Compound; Symmetry; Case; Functional; Remark; Electron affinity (EA) [eV]; observed
4H-gallium(II) selenide; -; nanosheet, 1 layer; r2SCAN+D4; -; 3.62; GaSe (phase not stated): electron affinity 3.35 eV
Mo2S3Se; P21/m; sheet, 1 layer; PBE+D3(BJ); doubtful; 3.84; -